{"formula": "Si(110) with adsorbed H covering the rest of the surface", "case": "band of the Si-C stretch of CH3 bonded to Si (mixed with the wag of SiH2 bonded to C and Si; one mode per cell) at the reacting site before the step SiH2CH3* → SiH* + CH4(g) (at two bonded surface atoms (Si-SiH2CH3 and Si-H)), 1.3 nm² surface cell", "xc": "r2SCAN+rVV10", "remark": "not checked against measurements; this method's intensities are noisy on Si and Ge, and weak ones by twofold or more", "infrared intensity (per cell, field normal to the surface) [km/mol]": 21}
{"formula": "α-cristobalite SiO2(101) slab bearing 4.9 single silanols (≡Si-OH) per square nanometer of surface", "case": "band of the O-H stretch of hydrogen-bonded OH bonded to Si (the higher in wavenumber of 2 such; one mode per cell) at the reacting site after the step O-H* + SiMe2(NMe2)2 → O-SiMe2(NMe2)* + HNMe2, 1.6 nm² surface cell", "xc": "DFT (PBEsol)", "remark": "not checked against measurements; the product may have lower forms; rough, from few k-points", "infrared intensity (per cell, summed over both in-plane directions) [km/mol]": 1100}